(010)-oriented ordered Sn0.5Si2Ge1.5C surface (Cm, No. 8), d_slab = 7.3 Å / PBEsol / electron affinity (EA): 4.64 eV
(001)-oriented scheelite-type SrMoO4 surface (I41/a, No. 88), d_slab = 6.1 Å / HSE06@PBE / electron affinity (EA): 2.66 eV
HfTiO4 (I41md), (110) surface, 4.7 Å film / PBEsol / electron affinity (EA): 3.99 eV
(110)-oriented Pb7S6Se surface (C2/m, No. 12), d_slab = 8.3 Å / HSE06@PBE / electron affinity (EA): 3.37 eV
(11-20)-oriented CuPt-ordered InP0.5As0.5 surface, d_slab = 6.3 Å / LDA / electron affinity (EA): 4.67 eV
(110)-oriented CdTe surface, d_slab = 7.0 Å / PBEsol / electron affinity (EA): 3.73 eV [lab value: CdTe (zinc blende, F-43m): electron affinity 4.28 eV (300 K)]
In3Al2As5 (R3m), (11-20) surface, 6.3 Å film / HSE03 / electron affinity (EA): 4.54 eV
(001)-oriented ZnWO4 surface (P2/c, No. 13), d_slab = 5.0 Å / PBE / electron affinity (EA): 3.92 eV